Computed values

DFT (PBEsol) run on gallium nitride (GaN) (P6_3mc), B4 structure, compression ∥ [2-1-10], uniaxial stress state finished: compressive true stress σ_true at 12% compressive strain = 44.0 GPa, compressive true stress σ_true at 14% compressive strain = 53.5 GPa
r2SCAN meta-GGA run on indium phosphide (InP) (F-43m), compression ∥ [110], all other σij = 0 finished: compressive true stress σ_true at 12% compressive strain = 14.0 GPa